Formula	Symmetry	System	Functional	Remark	Result
HfSiO4	I41/amd	B on Hf's site	r2SCAN	-	nearest-neighbour B–O distance, charge state +3 1.38 angstrom; B dopant offset from the lattice site at q = +3 1.43 angstrom; nearest-neighbour B–O distance, charge state +2 1.38 angstrom; B dopant offset from the lattice site at q = +2 1.45 angstrom; nearest-neighbour B–O distance, charge state 0 1.38 angstrom; B dopant offset from the lattice site at q = 0 1.42 angstrom
aqueous oxidation of the Si-C bond of Si(OSiH3)3-CH3 (a cluster model of a low-k organosilicate) by HO2⁻	-	microsolvated by 3 additional H2O, c(etchant) = 1 mol/L, oxidation in multiple steps	ωB97M-V/C-PCM//B3LYP-D4	this method missed its lab check; probably too high, as this functional overestimates saddles with a long O-O bond	Gibbs energy of the second transition state relative to the separated reactants (C-O forms, Si-C breaks and O-O breaks, 25 °C) 116.4 kJ/mol
isolated neutral Kr–In atom pair	-	zero of energy at infinitely separated atoms, lowest electronic state obtained	scalar-relativistic ωB97M-V	not checked against measurements	interatomic potential at 3.5 Å -0.018 eV
freestanding (100)-oriented antipolar Pbca ZrO2 thin film with a thickness of 5 cation layers	-	Miller indices referred to a 10.1 × 5.3 × 5.1 Å cell, clean surface	r2SCAN+rVV10	not checked against measurements; it may have no barrier to the lower form; only metastable; the k-mesh can miss a band edge	electron affinity (E_vac − bulk EC), higher-E_vac face 3.40 eV; EA (bulk band edge, lower-vacuum-level surface) 3.33 eV
gaseous Cr(acac)3⁻	-	quintet, anion of: tris(acetylacetonato)chromium	B2GP-PLYP-D3(BJ)//ωB97X-D3(BJ)	the triplet is spin-contaminated, so the true gap may differ much; a ground state's spin is unsure	spin-state splitting E_triplet − E_quintet (no ZPE) 0.17 eV
O vacancy with added N near the amorphous Al2O3/amorphous SiO2 interface	-	d_int = 1.2 Å (in a-Al2O3, from interface #1)	TASK	one site in one model; one charge is only metastable; the glass itself may hold the carrier; includes a wider rearrangement of the stack; the same calculation in HSE06 missed its lab check	thermodynamic transition level ε(+3/+2) relative to the valence band maximum of amorphous Al2O3 -0.73 eV
added oxygen atom in amorphous Ti35Si22N43	-	averaged over supercells, no ZPE correction	PBEsol on rescaled r2SCAN geometries	not checked against measurements; for H in metallic glasses such barriers are mostly above the measured ones; a learned potential made the glass	per-atom activation energy of the permeation coefficient with spin-triplet O2 gas as the reference -2.01 eV
CoSi	#198	isolated [111] wire in vacuum, 0.98 nm in diameter,, longitudinal transport at 300 K, one 54-atom Co27Si27 unit per period	RPBE on rescaled r2SCAN geometries	not checked against measurements; partly reconstructed from the ideal cut; the k-mesh may miscount a channel	ballistic conductance 1.13 G₀; conductance per unit cross-section in the ballistic limit 0.113 ×10¹⁵ S/m²; per-area ballistic conductance ratio (G/A)/(G/A)_bulk 1.47; conductivity relative to bulk at the same constant relaxation time 0.712; majority-spin ballistic conductance fraction G_maj/(G_maj + G_min) 47 %
unsupported (011) nanosheet comprising 8 cationic layers of orthorhombic Pca21-HfO2	-	37 Å² surface cell with 1 N on the positive face and 1 F on the negative, each in place of one O, polar along [001]	one-shot HSE06 on r2SCAN+rVV10 orbitals and geometries	not checked against measurements; the k-mesh can miss a band edge	ionization potential (IP) on the positive-polarization side 6.61 eV; ionization energy (IE) at the face with negative polarization charge 6.79 eV; electron affinity (EA) on the face with positive polarisation charge 1.42 eV; electron affinity of the negative polar surface 1.60 eV; theoretical E_gap (counting any surface states) 5.19 eV
a-InGaZnO (In:Ga:Zn = 10:1:1)	-	O atom (neighbours Ga at 2.05 Å (which has 6 O), In at 2.13 Å (6 O), In at 2.15 Å (5 O), In at 2.19 Å (6 O)), defect-free, melt-quenched sample 3, broadened by 1 eV, energy scale aligned to the experimental peak of ZnO	r2SCAN with half a core hole	such values missed their lab check; a learned potential made the glass	O K-edge absorption onset at a cross section of 0.25 Mb 531.83 eV; O K-edge XAS centroid (528–548 eV) 538.72 eV; X-ray absorption peak energy Ep (O K edge, 1st of 3 peaks) 533.6 eV; energy position of oxygen K-edge XANES peak 2 of 3 535.6 eV; position of the 3rd of 3 oxygen K-edge X-ray absorption peaks 540.6 eV
gas-phase reaction CH3C(CH2)NC(CH3)NC(CH3)CH3 → CH3C(CH2)NCCH3 + CH3C(CH3)N	-	-	a collision-limit estimate on ωB97M-V//PBE0-D3(BJ) with Lindemann falloff	not checked against measurements	log10(k_max / s⁻¹) at 300 °C in 100 Pa N2, with k_max an upper bound on the rate constant -10.3
Sc-doped monoclinic Hf0.5Zr0.5O2 (P21/c) with Sc on 6.25% of cation sites and charge-compensating vacancies on 1.56% of O sites	-	epitaxially strained to the (111) plane of the polar phase at 0% biaxial strain, in its own lowest-energy orientation, single Hf15Zr15Sc2O63 SQS	r2SCAN	not checked against measurements; the monoclinic phase is strongly distorted	theoretical E_gap (counting any defect levels) 4.25 eV
low-density non-crystalline InGaZnO4 (mass density 5.24 g/cm³)	-	O atom (bonded to 1 In, 1 Ga and 1 Zn at 1.82 to 2.08 Å), defect-free quenched configuration #7	LAK on r2SCAN geometries	such values missed their lab check; a learned potential made the glass	electric quadrupole coupling constant C_Q of the O-17 nucleus 3.86 MHz
Ni(CH3NC(CH3)NCH2) adsorbed on Ni-terminated δ-Ni2Si(100) (axes b < a < c)	-	-	RPBE//rev-vdW-DF2	the same calculation in rev-vdW-DF2 missed its lab check	formation energy relative to Ni(s), CH4(g), NH3(g) and H2(g) 5.30 eV
amorphous In-Ga-Zn oxide (In:Ga:Zn = 1:3:2)	-	Zn atom (bonded to 4 O at 1.88 to 2.04 Å), defect-free, quenched sample 4	HSE06 on r2SCAN geometries	such values missed their lab check; a learned potential made the glass	⁶⁷Zn quadrupolar coupling constant C_Q -24.5 MHz
monolayer NbOBr2 in the NbOI2 structure	-	uniform polarization reversal at fixed lattice, at the transition state	r2SCAN+rVV10	not checked against measurements	length of the shortest Nb–O bond at the 6-coordinated Nb site 1.83 angstrom; maximum Nb–O bond length for Nb with coordination number 6 2.04 angstrom; length of the shortest Nb–Br bond at the 6-coordinated Nb site 2.58 angstrom; maximum Nb–Br bond length for Nb with coordination number 6 2.68 angstrom
V_O with 2 N substituting for 2 adjacent O, near the amorphous Al2O3/amorphous InGa3Zn2O8 interface	-	d_int = 0.7 Å (in a-Al2O3, from interface #1)	r2SCAN	one site in one model; a lower structure may be missing; not checked against measurements	reaction energy for passivation with N2 and O2 molecules as sources and sinks of atoms (negative if exothermic), EF at mid-gap of amorphous InGa3Zn2O8 9.18 eV
cubic Laves phase Pd2Sr	#227	r2SCAN-optimized geometry	LAK + Boltzmann transport with a constant mean free path	not checked against measurements	three-axis-averaged transverse orbital Δρ/ρ(0) at Bℓ = 100 T nm (ℓ the mean free path) 1.3 %; three-axis-averaged transverse orbital Δρ/ρ(0) at Bℓ = 1000 T nm (ℓ the mean free path) 58 %; longitudinal orbital MR (three-axis average, field × mean free path = 100 T nm) 0.37 %; longitudinal orbital MR (three-axis average, field × mean free path = 1000 T nm) 8.1 %
a-InGaZnO (In:Ga:Zn = 3:1:1)	-	Zn atom (with a share of the trapped electrons; neighbours O at 1.97, 1.98 and 2.12 Å; nearest metal Ga at 2.33 Å; 3.91 Å from the defect) at interstitial H (charge -1; as a hydroxyl; nearest metals In at 2.6 Å, In at 2.6 Å, In at 3.2 Å, Ga at 3.3 Å and Zn at 3.7 Å)	r2SCAN ΔSCF	not checked against measurements; a learned potential made the glass; metals trap two of the electrons, and in HSE06 such forms are almost never as stable as charge +1; without the cell's charged background, about 0.2 eV higher per unit of positive charge	Zn 2p core-level shift (CLS) from the mean Zn binding energy in the pristine film -0.09 eV
the gas-phase dissociative ionization e⁻ + (SiMe2OMe)2O → CH3OSi(CH3)OSi(CH3)2OCH3⁺ (rearranged) + CH3 + 2 e⁻	-	parent molecule: 1,3-dimethoxytetramethyldisiloxane	PBE0-D3(BJ)//ωB97X-D3(BJ)	not checked against measurements	thermochemical onset at 0 K 8.70 eV
clean (0001) facet of Ru	-	reaction HfCp(NMe2)3 → C11H22HfN3* + H* (by C-H scission; HfCp(NMe2)3 = (cyclopentadienyl)tris(dimethylamido)hafnium) at a full inhibitor layer of ethanol (bound by EtOH → C2H5O* + ½ H2; 5.7 per nm²), cell footprint 1.57 nm²	r2SCAN+rVV10	not checked against measurements; a product has no bond to the surface, and might desorb; the inhibitors move aside, over an unknown barrier	energy change of reaction from isolated reactants to adsorbed products 0.83 eV
SiOₓ (amorphous, x = 1.5, cell formula Si44O66)	-	reaction Si-Si + HF → Si-F + H-Si of one molecule with one Si-Si bond, at one 2.34 Å bond picked as typical, with the attacked Si bonded to 2 O and 2 Si, and the leaving Si to 4 Si at angles of 96°, 97° and 104° to the bond	r2SCAN+rVV10	barely checked against measurements; the glass is a bond-switching model; other bonds change too; probably about 0.2 eV too low, to judge by coupled cluster on molecules	ETS (vs. free gas + empty glass) 1.22 eV; activation energy Ea from the lowest-energy pre-reaction state at the bond 1.35 eV
Si–O bond scission in Si(OH)3-OSi(OH)3, a molecular model of SiO2, via acidic hydrolysis with H3O⁺ in water	-	1 further explicit water, etchant at 1 mol/L, associative path	LC-ωPBE-D3(BJ)/SMD//B3LYP-D4	this method missed its lab check; in ωB97M-V/SMD it lies below a neighboring minimum, so is no barrier from that side; with so few waters the separated reactants lie too high, so the etchant seems too reactive	free energy of TS1 (Si–O formation with H transfer) relative to the isolated reactants at 25 °C 73.5 kJ/mol
β-Si3N4(0001) with 6.0 NH2 and 6.0 NH per nm²	-	Cl atom (in C3H7Cl2Si; bonded to Si; one of 2 alike) of the adsorbed product of the step N-H* + Si(nPr)Cl3 → N-Si(nPr)Cl2* + HCl, coverage 0.67 per nm²	HSE06 ΔSCF on r2SCAN+rVV10 geometries	its lab check passed, but had no case like this; the product may have lower forms	Cl 2p3/2 core-electron binding energy (CEBE) from the adsorbate-free substrate's vacuum level on a scale anchored to one measured line 203.97 eV
SiCl* → Cl* + Si* on Si-terminated tetragonal WSi2(112)	-	-	harmonic transition-state theory on rev-vdW-DF2	this method missed its lab check on barriers	base-10 logarithm of the forward reaction rate constant in s⁻¹ at 200 °C 9.2; base-10 logarithm of the forward reaction rate constant in s⁻¹ at 300 °C 9.8; base-10 logarithm of the forward reaction rate constant in s⁻¹ at 400 °C 10.2; log10(k_rev/s⁻¹) at 300 °C, per site at unit coverages 4.3
Ge(100)-(2×1), with one H on each dimer atom	-	Si atom (in C3H9Si; bonded to 3 C, and to Ge of the surface) of the adsorbed product of the step Ge-H* + SiMe3(NMe2) → Ge-SiMe3* + HNMe2, coverage 0.78 per nm²	HSE06 ΔSCF on r2SCAN+rVV10 geometries	its lab check passed, but had no case like this; the product may have lower forms	Si 2p3/2 core-electron binding energy (CEBE) from the adsorbate-free substrate's vacuum level on a scale anchored to one measured line 104.51 eV
a-InGaZnO (In:Ga:Zn = 3:1:2)	-	In atom (neighbours O at 2.11, 2.14, 2.15, 2.18 and 2.20 Å; nearest metal In at 3.13 Å; 2.02 Å from the defect) at an O vacancy (charge +1; the missing O was bonded to 3 In; nearest metals In at 2.0 Å, In at 2.0 Å, In at 2.2 Å, Ga at 3.5 Å and Zn at 3.7 Å)	r2SCAN	not checked against measurements; a learned potential made the glass; this method's Ga and In couplings were 30 to 70% too small in two measured radicals; the isotropic part lacks core polarization; this form is never the stable one in HSE06	isotropic hyperfine constant A_iso of ¹¹⁵In 803 MHz; smallest-magnitude principal value of the ¹¹⁵In hyperfine tensor 768 MHz; ¹¹⁵In hyperfine coupling tensor principal component (intermediate in magnitude) 772 MHz; ¹¹⁵In hyperfine coupling tensor principal component (largest in magnitude) 869 MHz
amorphous Al2O3 with 7.2 OH per nm²	-	reaction [C8H17S]* + MoCl5 → Cl* + [C8H17S]MoCl4 at a full inhibitor layer of 1-octanethiol (bound by OctSH + OH* → C8H17S* + H2O; 4.5 per nm²), less one molecule per cell,, 1.11 nm² cell	r2SCAN+rVV10	not checked against measurements; in the adsorbed product the ligand only bridges to the surface; one patch of a glass that a learned potential made; the slab has a lower form	energy change of reaction from isolated reactants to adsorbed products -1.55 eV
V_O near the a-HfO2/a-InGaZn4O7 interface	-	a-HfO2 side, 4.3 Å from interface 1, site with 3 Hf nearest neighbors, Fermi level at the valence band maximum of a-InGaZn4O7, O2 molecule reference	HSE06	one site in one model; not converged with the cell's size; a lower structure may be missing; not checked against measurements	formation energy (q = +2) -2.36 eV
freestanding (100)-oriented antipolar Pbca Hf0.5Zr0.5O2 thin film with a thickness of 6 cation layers	-	bare 1×2 slab, Hf and Zr on alternating cation planes, indices based on a 10.0 × 5.2 × 5.1 Å unit cell	one-shot HSE06 on r2SCAN+rVV10 orbitals and geometries	not checked against measurements; the k-mesh can miss a band edge	electron affinity (EA) based on the bulk conduction band edge, averaged over the top and bottom surfaces 2.89 eV
Ni(iPr-dad)2 adsorbed on Ni/Si-terminated NiSi(111)	-	iPr-dad: 1,4-diisopropyl-1,4-diazabutadiene	optB88-vdW//rev-vdW-DF2	the same calculation in rev-vdW-DF2 missed its lab check	adsorption energy E_ads (negative = bound) -2.05 eV; formation energy relative to Ni(s), CH4(g), NH3(g) and H2(g) 13.35 eV
Y-doped ferroelectric ZrO2 (Pca21, 6.25% cation substitution, 1.56% of O sites vacant for charge compensation) with dopants filling adjacent (001) cation planes one after another	-	Zr30Y2O63 simulation cell under stress-free conditions, homogeneous 180° switching through the Pbcm structure with oxygen crossing the metal-atom planes	LDA	the same calculation in r2SCAN+rVV10 missed its lab check; real films switch at far lower fields	intrinsic coercive field for forward switching, from the steepest slope of the energy path 15.1 MV/cm; intrinsic coercive field from max. dE/dP along the path, backward switching 15.3 MV/cm